With scalar-relativistic MP2, we obtain for an isolated pair of neutral V and Ni atoms (lowest electronic state found, relative to the separate atoms) (remark: not checked against measurements; far from CCSD(T), as second order isn't enough) an interaction energy (1.2 Å apart) of 15.96 eV, an interaction energy (1.3 Å apart) of 6.842 eV, an interaction energy (1.4 Å apart) of 2.419 eV and an interaction energy (1.5 Å apart) of 0.523 eV.

With scalar-relativistic CCSD(T), we obtain for a two-atom system of uncharged Br and Hg in free space (lowest-lying state found, measured from the free-atom dissociation limit) (remark: not checked against measurements) an interaction energy (1.1 Å apart) of 151.0 eV, an interaction energy (1.2 Å apart) of 96.85 eV, an interaction energy (1.3 Å apart) of 62.86 eV, an interaction energy (1.4 Å apart) of 40.97 eV, an interaction energy (1.5 Å apart) of 26.61 eV and an interaction energy (1.6 Å apart) of 17.08 eV.

With scalar-relativistic LDA, we obtain for an isolated pair of neutral Ga and Pb atoms (lowest electronic state found, relative to the separate atoms) (remark: not checked against measurements) an interaction energy (0.8 Å apart) of 549.7 eV, an interaction energy (0.9 Å apart) of 338.8 eV and an interaction energy (1 Å apart) of 210.5 eV.

With scalar-relativistic ωB97M-V, we obtain for a two-atom system of uncharged Mo and Ta in free space (lowest-lying state found, measured from the free-atom dissociation limit) (remark: not checked against measurements; lacks spin-orbit coupling, which matters here) an interaction energy (1.8 Å apart) of -0.776 eV and an interaction energy (2 Å apart) of -2.343 eV.